Crystal; Symmetry; Method; n(589 nm) with excitonic effects
Ca4GeO8Si; Cmmm; HSE06+BSE; 1.971
Cu3InO6Sc2; C2/m; HSE06+BSE; 2.416
chalcopyrite BeCN2; -; HSE06+BSE; 2.195